DFT results

Compound & Symmetry & Functional & Remark & Bulk modulus [GPa] & experiment \\
\hline
Cd4AsPAt2 & I-4 & PET-MAD-S 1.6+D3(BJ) (machine-learned potential) & - & 35 & - \\
hcp iridium & - & PBEsol & - & 384 & Ir (fcc, Fm-3m): bulk modulus = 355 GPa \\
PtCuIrNb & #47 & PBEsol & - & 262 & - \\
ordered Sc₀.₂Al₀.₈N & #119 & PBEsol & - & 188 & - \\
ZnAg₂O₂ & #72 & PBEsol & - & 46 & - \\
Zr₃C₂S & #194 & MACE-MPA-0 (machine-learned potential) & - & 198 & - \\
ScLuSe₂O₆F₂ & #6 & SevenNet-l3i5 (machine-learned potential) & doubtful: the cell is unstable against strain in DFT & 72 & - \\
Cu₃Ni₂Sr & #191 & PBEsol & - & 113 & - \\
PtV₂ & #69 & PET-MAD-S 1.6 (machine-learned potential) & - & 224 & - \\
PdNiCo₄Sc₆ & #139 & PET-OMat-S (machine-learned potential) & - & 109 & - \\
Zn₂Ag₃La & #191 & SevenNet-0 (machine-learned potential) & - & 77 & - \\
InCuHf₂ & #123 & PET-OMat-S (machine-learned potential) & - & 109 & - \\
AuCaSi₃ & #107 & PET-MAD-S 1.6 (machine-learned potential) & - & 90 & - \\
Ca₄As₂HI & #166 & PBEsol+D3 & - & 35 & - \\
In₂BaSe₄ & #97 & BEEF-vdW & - & 23 & - \\
RbK2TlI4 & P2/m & SevenNet-l3i5 (machine-learned potential) & - & 11 & - \\
Be₂K₂PAs & #187 & N12 & - & 46 & - \\
ZnV₄GeC₂ & #187 & PET-OMAD-S (machine-learned potential) & - & 166 & - \\
Ba₃OSe₂ & #164 & PBEsol & - & 47 & - \\
InScLaN₃ & #10 & MACE-MPA-0 (machine-learned potential) & - & 134 & - \\
AlIrBe₄ & #216 & SevenNet-0+D3(BJ) (machine-learned potential) & - & 188 & - \\
Ir₂SrO₆ & #162 & SevenNet-0 (machine-learned potential) & - & 83 & - \\
NiTiSi & #129 & PBEsol & - & 177 & - \\
WTi₂Si₂ & #127 & PBEsol & - & 193 & - \\